Calculated properties

pseudomorphic Rh on Pd(110) was studied in r²SCAN+rVV10 (remark: this method missed its lab check on wetting; the program warned about an electronic state; the slab's magnetism may be an artefact), where its per-atom energy of deposited monolayer 1 relative to the unstrained bulk metal (negative if the film wets the substrate) equals 0.53 eV, its Δγ = (E$_{ML}$/sub − E$_{sub}$ − N E$_{bulk}$)/A equals 0.80 J/m² and its −E$_{ads}$ per atom for the first monolayer, relative to free atoms (positive = bound) equals 5.25 eV.